a dangling bond of O3≡Si• type near the SiO$_{2}$/Si$_{0.5}$Ge$_{0.5}$(001) interface (Si$_{0.5}$Ge$_{0.5}$ strained to Si) (3.6 Å into the amorphous SiO2 from interface 2, total charge 0, reaction: Si• + H2S → Si-SH + H) was studied in LC-ωPBE (remark: one path at one site in one model; not checked against measurements), where its energy of the initial state relative to the neutral dangling bond alone and H2S in the gas equals 0.14 eV, its energy of the transition state relative to the neutral dangling bond alone and H2S in the gas equals 0.42 eV and its energy of the final state relative to the neutral dangling bond alone and H2S in the gas equals 0.21 eV. Within ωB97M-V//ωB97X-D3(BJ), gaseous Ni(vtms)(CO)3 (name: tricarbonyl(vinyltrimethylsilane)nickel) is found to have a change in the cation's energy on relaxing from the neutral's geometry of -0.51 eV. Ni$_{Ga}$ in alpha-gallium oxide (defect charge -1, spin moment 2 μ$_{B}$, concentration 1·10²⁰ cm⁻³, neglecting scattering by free electrons and holes) was studied in r2SCAN + T-matrix and Boltzmann transport (remark: this method missed its lab check on dopants that give free carriers; the defect's scattering is probably a little low; leaves out scattering by the defect's spin or reorientation), where its mean phonon-defect scattering rate (1.5 THz) equals 0.070 ns⁻¹, its mean phonon-defect scattering rate (2 THz) equals 0.26 ns⁻¹, its mean phonon-defect scattering rate (3 THz) equals 2.2 ns⁻¹, its mean phonon-defect scattering rate (4 THz) equals 15 ns⁻¹, its mean phonon-defect scattering rate (6 THz) equals 19 ns⁻¹ and its mean phonon-defect scattering rate (8 THz) equals 15 ns⁻¹. Within r2SCAN molecular dynamics, one impact of a neutral 25 eV Ar atom on bare TiN(100) (incident along the normal, aimed at a point 0.1 Å from the highest atom, which is N, on a line that passes 0.10 Å from N at the top and 0.10 Å from Ti 2.2 Å below the top, slab at 0 K) (remark: one trajectory, not a mean) is found to have a greatest depth of the Ar (below the host's highest atom, negative above it) of -0.68 Å, a closest approach of the projectile to any N atom of 1.59 Å, a closest approach of the projectile to any Ti atom of 2.24 Å, a greatest recoil energy of any of the slab's Ti atoms of 6.82 eV and a greatest recoil energy of any of the slab's N atoms of 6.03 eV. Within DFT-PBEsol, the band of the C-C stretch of CH bonded to two C and Ru (the lower in wavenumber of 2 such; one mode per cell) at the reacting site after the step RuCp2 → Ru(C5H5)* + C5H5* on bare Ta(110) (1.2 nm² cell) (remark: the product may have lower forms) is found to have a mean length of the stretching bonds of 1.427 Å. A C atom (bonded to 3 H and C; one of 4 alike) of intact adsorbed Hf(NEtMe)4 on clean NiSi(010) surface (indexed in Pnma with b as the shortest axis) (surface coverage 0.44 nm⁻²) was studied in r2SCAN+rVV10 (remark: the thin slab distorts; the surface is metastable, as it has a lower form), where its bond length C-H equals 1.09 Å, its bond length C-C equals 1.53 Å and its height above the adsorbate-free surface's top heavy atom equals 6.4 Å. a Ga vacancy near the interface of Si3N4 on the polar faces of Al0.25Ga0.75N (5.8 Å into the Al0.25Ga0.75N from interface 1, the metal face, (0001), of Al0.25Ga0.75N against Si3N4, at a site bonded to 4 N) was studied in DFT-HSE06 (remark: one site in one model; a broken-symmetry spin state; this method missed its lab check), where its effective correlation energy U (charge 0) equals 0.63 eV. SiMe3(NMe2) adsorbed on chlorinated α-Al2O3(0001), with 5.1 terminal Cl and 5.1 bridging OH per nm² (coverage 0.73 per nm², intact) was studied in ωB97M-V//r2SCAN+rVV10 (remark: not checked against measurements), where its adsorption energy (negative if bound) equals -0.37 eV. A Zn atom (bonded to 5 O; 3.87 Å from the defect) at an O vacancy (charge 0; the missing O was bonded to 4 Zn; nearest metals Zn at 1.6 Å, Zn at 1.7 Å, Zn at 1.8 Å, Zn at 2.0 Å and Zn at 3.4 Å) in non-crystalline In-Zn oxide of metal composition In:Zn = 1:5 was studied in HSE06 on r2SCAN geometries (remark: such values missed their lab check; a learned potential made the glass), where its quadrupole coupling C_Q of ⁶⁷Zn equals 12.2 MHz. Ru-site Sb in amorphous Ru$_{50}$Zr$_{50}$ (average over sites) was studied in DFT-r2SCAN (remark: a learned potential made the glass), where its Bader charge of Sb equals -0.90 e, its Bader volume of Sb equals 24.2 Å³, its magnetic moment of Sb equals 0 μB and its distance from Sb to its nearest atom equals 2.69 Å. Within r2SCAN+rVV10, the band of the bend of OH bonded to Hf (mixed with the torsion of OH bonded to Hf; one mode per cell) at the reacting site after the step O-HfBr3* + H2O → O-HfBr2(OH)* + HBr (earlier: HfBr4 binds at O-H and loses Br as HBr) on α-cristobalite SiO2(101) with 4.9 single silanols per nm² (1.6 nm² cell) (remark: such values missed their lab check in r2SCAN+rVV10; the product may have lower forms; less sure, as it couples to atoms that were held) is found to have a harmonic wavenumber of 570 cm-1 and a harmonic wavenumber with D in place of H of 430 cm-1. Within r2SCAN on HSE06 geometries, Ge on Zr's site next to Ti on Zr's site in monoclinic ZrO2 (space group P21/c) (charge +1, spin 1/2, about C1 symmetry, nucleus: O with 1 Ge at 1.88 Å, 2 Zr at 2.26 to 2.77 Å and 1 Ti at 2.44 Å, 2.3 Å from the atom with the most spin) (remark: a lower, rearranged state exists; in a test radical the isotropic part was over 25% off the all-electron value) is found to have an isotropic ¹⁷O hyperfine coupling a of -59.6 MHz and an axial ¹⁷O hyperfine coupling b (A∥ = a + 2b) of -41.7 MHz.